First-principles data

r2SCAN+rVV10 run on fluorinated monoclinic ZrO2(-111), with 18.0 F per nm², etch step *ZrF4 + HF(g) → *ZrF4-F + H (on 1 O) (HF splitting its H-F bond), at a site with one Zr that starts bonded to O at 1.97, O at 1.99, O at 2.24, F at 2.02, F at 2.07, F at 2.16 and F at 2.36 Å, 1.33 nm² cell (remark: the surface is metastable, as it has a lower form) finished: zero-point correction to the activation barrier (from the adsorbed state) = -0.03 eV, zero-point correction to the transition-state energy (relative to the separated reactants) = 0.05 eV, zero-point correction to the adsorption energy before reaction = 0.08 eV
r2SCAN+rVV10 run on coherent epitaxial Au film on Al(100) (remark: this method missed its lab check on wetting) finished: energy per atom to add monolayer 1 from the unstrained bulk metal (negative if it wets) = -0.41 eV, energy per atom to add monolayer 2 from the unstrained bulk metal = 0.14 eV, energy per atom to add monolayer 3 from the unstrained bulk metal = 0.01 eV, change in surface energy from the first monolayer, against the bulk metal = -0.83 J/m², binding energy per atom of the first monolayer against free atoms (positive if bound) = 4.23 eV, energy per atom to bury the first monolayer under the substrate's top layer = 0.09 eV
r2SCAN+rVV10 run on zinc- and tungsten-codoped wurtzite AlN, with 25% and 8.33% of cation sites occupied, respectively, no applied stress, one SQS realization with cell contents Al32Zn12W4N48 (remark: this method missed its lab check; the gap is narrow, which makes responses unsure) finished: electromechanical coupling kt² = 5.2 %
ωB97M-V//ωB97X-D3(BJ) run on I⁻ formation via the gas-phase ion-pair process BeI + e → I⁻ + Be⁺ + e (remark: not checked against measurements) finished: thermochemical threshold energy at 0 K = 8.23 eV
r2SCAN+rVV10 run on clean ruthenium (0001) surface, AlCl3 adsorbed on a full inhibitor layer of aniline (bound by aniline → C6H6N* + ½ H2; 1.9 per nm²), in-plane cell area 1.57 nm² (remark: not checked against measurements) finished: molecular adsorption energy (negative if bound) = -2.71 eV
r2SCAN+rVV10//rev-vdW-DF2 run on reaction 17/4 IrSi(s) + Ir(Me-amd)(CO)2(g) → 7/4 Ir3Si(s) + 1/2 Si3N4(s) + SiO2(s) + 15/4 C(s) + 9/4 CH4(g), Me-amd: N,N'-dimethylacetamidinate (remark: this method missed its lab check, putting depositions too far uphill) finished: electronic reaction energy = -9.50 eV, reaction free energy with each gas at 1 bar (200 °C) = -9.40 eV, reaction free energy with each gas at 1 bar (300 °C) = -9.36 eV, reaction free energy with each gas at 1 bar (400 °C) = -9.30 eV
r2SCAN with half a core hole run on amorphous oxide with a metal composition of In:Ga:Zn = 2:1:2, O atom (neighbours Zn at 1.97 Å (which has 4 O), In at 2.13 Å (6 O), Zn at 2.13 Å (4 O), In at 2.15 Å (5 O); 2.89 Å from the defect) at an O vacancy (charge +2; the missing O was bonded to 2 Ga and 1 Zn; nearest metals Zn at 2.1 Å, Ga at 2.3 Å, Ga at 2.8 Å, Zn at 3.1 Å and In at 3.1 Å), 1 eV line broadening, absolute energy scale set by the measured peak of ZnO (remark: such values missed their lab check; a learned potential made the glass) finished: onset of the O K-edge absorption (where the cross-section reaches 0.25 Mb) = 531.57 eV, centroid of the O K-edge absorption (over 528 to 548 eV) = 538.67 eV, peak energy of the O K-edge absorption (1st of 2 peaks) = 534.0 eV, peak energy of the O K-edge absorption (2nd of 2 peaks) = 538.1 eV
transition-state theory on r2SCAN+rVV10 run on TiN(111), with a full layer of O in the places of the next N, and H on one O in three, MoF6 adsorbed, 0.93 nm² cell (remark: not checked against measurements; includes a rearrangement of the surface) finished: Arrhenius activation energy of molecular desorption (250 °C) = 2.03 eV, log10 of the prefactor of molecular desorption in s⁻¹ (250 °C) = 16.4, log10 of the rate constant of molecular desorption in s⁻¹ (150 °C) = -7.8, log10 of the rate constant of molecular desorption in s⁻¹ (250 °C) = -3.1, log10 of the rate constant of molecular desorption in s⁻¹ (350 °C) = 0.0, log10 of the rate constant of molecular desorption in s⁻¹ (450 °C) = 2.2
r2SCAN+rVV10 run on HfCl4 adsorbed on Si0.5Ge0.5(100), with OH on each dimer's Si and H on its Ge, on alternate sides of the row, coverage 0.82 per nm², intact (remark: one random arrangement of the alloy) finished: shortest bond from adsorbate Hf to surface O = 2.26 Å, shortest hydrogen bond (O-H···Cl, from the surface's H to the acceptor) = 2.32 Å, largest change in Hf-Cl bond length on adsorption = 0.057 Å
harmonic transition-state theory on rev-vdW-DF2 run on the reaction SiClI* → SiCl* + I* on Ni-terminated δ-Ni2Si(100) (axes b < a < c) (remark: this method missed its lab check on barriers; the saddle has no imaginary mode on a rigid slab) finished: log10 of the backward rate constant in s⁻¹ (300 °C, per site at unit coverages) = 6.7
r2SCAN with HSE06 band edges + a hydrogenic model with r2SCAN's band mass run on WO3 (P21/c), interstitial Si (remark: a lower state may be missing; the host's gap is unsure) finished: transition level above valence band (+4/+3) = 2.90 eV, transition level below conduction band (+4/+3) = 0.20 eV, transition level above valence band (+3/+2) = 3.00 eV, transition level below conduction band (+3/+2) = 0.11 eV, transition level above valence band (+2/+1) = 3.05 eV, transition level below conduction band (+2/+1) = 0.05 eV
CCSD(T)//ωB97X-D3(BJ) run on the gas-phase silylation SiHCl3 + Si2Cl6 → SiHCl2SiCl3 + SiCl4 (remark: not checked against measurements) finished: reaction enthalpy at 298 K = 8.0 kJ/mol
r2SCAN+rVV10 run on PH3(ads) on bare α-phase Al2O3(0001), not dissociated, surface concentration 0.73E14 cm-2 finished: shortest bond from adsorbate P to surface Al = 2.47 Å, largest change in P-H bond length on adsorption = -0.012 Å
CCSD(T)//ωB97X-D3(BJ) run on gas-phase ion-pair formation e⁻ + Mo(O)Me → MoO⁺ + CH3⁻ + e⁻ (remark: not checked against measurements; some of this molecule's thresholds have a large triples correction; a ground state's spin is unsure) finished: thermochemical threshold energy at 0 K = 10.22 eV
scalar-relativistic r2SCAN run on neutral Zr atom interacting with a neutral La atom in vacuum, Zr → La (at rest), vs. E_lab, classical scattering on the repulsive part of V(r), lowest state found (remark: not checked against measurements) finished: nuclear stopping cross section (at 166 eV) = 437 eV Å², nuclear stopping cross section (at 497 eV) = 837 eV Å², nuclear stopping cross section (at 1657 eV) = 1520 eV Å², nuclear stopping cross section (at 4970 eV) = 2460 eV Å²
r2SCAN-D4//ωB97X-D3(BJ) run on EI fragmentation HfCl4(AsH3) + e⁻ → [AsH3]⁺ + HfCl4 + 2e⁻ (gas phase) (remark: not checked against measurements) finished: thermochemical threshold energy at 0 K = 9.97 eV